With HSE, we obtain for a vacancy on the O sublattice in cubic yttrium sesquioxide (space group Ia-3) (charge +1, spin 1/2, about C1 symmetry, nucleus: Y with 5 O at 2.21 to 2.31 Å, with the most spin) (remark: hardly checked against measurements for such a metal; the orbital term is left out, and may be large; the isotropic part lacks core polarization) a ⁸⁹Y HFC principal value (smallest in magnitude) of -53.8 MHz, a ⁸⁹Y hyperfine A-tensor eigenvalue of second-largest magnitude of -54.8 MHz and a ⁸⁹Y HFC principal value (largest in magnitude) of -72.9 MHz.
With HSE, we obtain for an Y dopant on a Hf site in monoclinic hafnium(IV) oxide (space group P21/c) (charge +1, spin 1, about C1 symmetry, nucleus: Y with 7 O at 2.17 to 2.36 Å, part of the defect, 2.36 Å from the atom with the most spin) (remark: a lower, rearranged state exists; the isotropic part lacks core polarization) a ⁸⁹Y HFC principal value (smallest in magnitude) of 0.18 MHz, a ⁸⁹Y hyperfine A-tensor eigenvalue of second-largest magnitude of 0.40 MHz and a ⁸⁹Y HFC principal value (largest in magnitude) of -2.24 MHz.
With HSE, we obtain for an Y dopant on a Si site in β-trisilicon tetranitride (space group P63/m) (charge -2, spin 1/2, about Cs symmetry, nucleus: Y with 5 N at 2.11 to 2.75 Å, part of the defect and with the most spin) (remark: hardly checked against measurements for such a metal; this charge is never the stable one; the orbital term is left out, and may be large; the isotropic part lacks core polarization) a ⁸⁹Y HFC principal value (smallest in magnitude) of -11.3 MHz, a ⁸⁹Y hyperfine A-tensor eigenvalue of second-largest magnitude of -13.6 MHz and a ⁸⁹Y HFC principal value (largest in magnitude) of -31.5 MHz.